Computed values

Q: What does HSE06 hybrid DFT give for InSnTe (#166)?
A: The computed band gap is 0.33 eV.

Q: What does r2SCAN meta-GGA give for YCoAl5 (P4/mmm)?
A: The shear modulus is 78.9 GPa, the Young's modulus is 187 GPa, the Poisson ratio is 0.19, the density is 3.93 g/cm³, the hydrostatic bulk modulus is 99.9 GPa and the universal anisotropy index is 0.03.

Q: What does r2SCAN+rVV10 give for INbTe4 (#14)?
A: The computed least direct gap with spin-orbit coupling is 0.31 eV.

Q: What does HSE06 hybrid DFT give for CoF6Fr2Na (#12)?
A: The sizes of the largest moments within atomic spheres (Co) is 3.23 μB and the sizes of the largest moments within atomic spheres (F) is 0.11 μB.

Q: What does r2SCAN meta-GGA give for CuGa2Ni9 (#123)?
A: The shear modulus is 85.9 GPa, the Young's modulus is 226 GPa, the Poisson ratio is 0.31, the density is 9.23 g/cm³, the hydrostatic bulk modulus is 203 GPa and the universal anisotropy index is 1.2.

Task: estimate the r2SCAN meta-GGA result for MgSn5 (#12).
Answer: unscreened plasma energy of free electrons 8.31 eV, least unscreened plasma energy over polarisations 7.11 eV, lowest plasmon 13.23 eV, plasmonic quality −ε1/ε2 at 633 nm 1.7, sunlight absorbed by an opaque piece 13 % and daylight through a 10 nm film 11 %

Task: estimate the r2SCAN+rVV10 result for C6H4BF3N2Se (#2).
Answer: mean electron mass 3.30 electron masses

Q: What does r2SCAN meta-GGA give for Hf5Zn (#123)?
A: The permittivity at 633 nm (ε1) is -0.79 and the permittivity at 633 nm (ε2) is 17.

Task: estimate the r2SCAN meta-GGA result for As2GdO2TbZn2 (#99).
Answer: energy of formation -2.03 eV per atom

Q: What does r2SCAN+rVV10 give for Br8IrLi2Pb (#10)?
A: The volume is 26.6 Å³ per atom.

Q: What does r2SCAN shifted to the HSE06 gap give for InAsO4·H2O (#2)?
A: The refractive index at 589 nm (at 6° from c) is 1.74, the refractive index at 589 nm (at 33° from b) is 1.75 and the refractive index at 589 nm (at 52° from a) is 1.77.

Task: estimate the r2SCAN+U result for cerium phosphate (CePO4) (#14).
Answer: elastic constant (C11) 256 GPa, elastic constant (C12) 74.2 GPa, elastic constant (C13) 72.8 GPa, elastic constant (C22) 210 GPa, elastic constant (C23) 74.3 GPa and elastic constant (C33) 186 GPa

Q: What does r2SCAN+rVV10 give for Se4SiSr2 (#40)?
A: The electrons per atom (filled shells, Si 3p) is 2.3, the electrons per atom (filled shells, Se 4p) is 5.0 and the band centre from the valence band top (filled shells, Se 4p) is -1.69 eV.

Task: estimate the HSE06 hybrid DFT result for Bi6SiTe10 (#166).
Answer: computed least direct gap 0.91 eV and computed band gap with spin-orbit coupling 0.00 eV

Q: What does r2SCAN meta-GGA give for Pd2Pt3Al2 (C2/m)?
A: The volume is 14.9 Å³ per atom.

Task: estimate the r2SCAN+rVV10 result for the 121Sb Mössbauer spectrum of Sr4SbS2 (Cmcm).
Answer: isomer shift against InSb (Sb) 1.32 mm/s, quadrupole coupling (Sb) 6.69 mm/s, field gradient Vzz (Sb) -15.3 ×10²¹ V/m² and field gradient's asymmetry (Sb) 0.57

Task: estimate the r2SCAN+rVV10 result for CsK2Ag3Bi2 (R-3m).
Answer: mean electron mass 0.26 electron masses

Task: estimate the r2SCAN meta-GGA result for CuRh4Zn5 (#123).
Answer: energy of formation -0.39 eV per atom

Task: estimate the r2SCAN meta-GGA result for MgPtCm2O6 (#14).
Answer: nearest neighbours (Pt–O) 2.02 Å, nearest neighbours (Mg–O) 2.05 Å and nearest neighbours (Cm–O) 2.32 Å

Task: estimate the r2SCAN meta-GGA result for Hf3NbC2N2 (R-3m).
Answer: bulk modulus 272 GPa

Task: estimate the r2SCAN meta-GGA result for Ba3Au4Al2 (C2/m).
Answer: resistivity times mean free path along worst axis 49.6 ×10⁻¹⁶ Ω m²

Q: What does r2SCAN meta-GGA give for Mn2Al3 (P-1)?
A: The elastic constant (C11) is 227 GPa, the elastic constant (C12) is 33.8 GPa, the elastic constant (C13) is 37.4 GPa, the elastic constant (C22) is 231 GPa, the elastic constant (C23) is 19.0 GPa and the elastic constant (C33) is 229 GPa.

Task: estimate the r2SCAN meta-GGA result for Sr2CaWO6 (Pmmn).
Answer: hole mass (along a) 1.3 m_e, hole mass (along c) 2.2 m_e and hole mass (along b) 8.1 m_e

Task: estimate the r2SCAN+rVV10 result for Cs2NaSe4Ta (#70).
Answer: mean Bader charge (Cs) 0.81 e, mean Bader charge (Na) 0.84 e, mean Bader charge (Ta) 1.80 e and mean Bader charge (Se) -1.06 e

Task: estimate the r2SCAN meta-GGA result for tin-119 Mössbauer spectra of BaO5SnSr2 (#71).
Answer: isomer shift against CaSnO3 or SnO2 (Sn) 0.17 mm/s, quadrupole splitting (Sn) 0.25 mm/s, field gradient Vzz (Sn) -2.99 ×10²¹ V/m² and field gradient's asymmetry (Sn) 0.26

Task: estimate the r2SCAN meta-GGA result for Au5Ca6Pd (#65).
Answer: interband ε2 (0.5 eV) 10, interband ε2 (0.75 eV) 3.1, interband ε2 (1 eV) 2.7, interband ε2 (1.25 eV) 5.4, interband ε2 (1.5 eV) 9.2 and interband ε2 (2 eV) 7.4

Task: estimate the r2SCAN meta-GGA result for YCuGa3 (I4mm).
Answer: colour CIELAB (L*) 83, colour CIELAB (a*) -2, colour CIELAB (b*) 4 and colour CIELAB (C*) 5

Task: estimate the r2SCAN meta-GGA result for Ti2RuRh (P4/mmm).
Answer: shear modulus 73.6 GPa, Young's modulus 199 GPa, Poisson ratio 0.35, density 8.55 g/cm³, hydrostatic bulk modulus 218 GPa and universal anisotropy index 0.13

Task: estimate the r2SCAN meta-GGA result for Ga4La3Y (#123).
Answer: width of hyperbolic range 0.00 eV and mean interband ε2 from 800 to 2500 nm 38

Task: estimate the r2SCAN meta-GGA result for BaF4Sr (#141).
Answer: electrons per atom (filled shells, Ba 5p) 5.9, band centre from the valence band top (filled shells, Ba 5p) -8.04 eV, electrons per atom (filled shells, F 2p) 5.8 and band centre from the valence band top (filled shells, F 2p) -0.75 eV

Task: estimate the r2SCAN meta-GGA result for Mg4Pt3 (#166).
Answer: absorption of a small sphere in water (400 to 700 nm) 19 μm²/μm³ and absorption of a small sphere in water (700 to 1350 nm) 4.0 μm²/μm³

Q: What does r2SCAN meta-GGA give for BaIr4Ge6 (Fmm2)?
A: The unscreened plasma energy of free electrons is 2.08 eV, the least unscreened plasma energy over polarisations is 0.72 eV, the lowest plasmon is 17.25 eV, the sunlight absorbed by an opaque piece is 54 %, the daylight through a 10 nm film is 22 % and the width of hyperbolic range is 0.00 eV.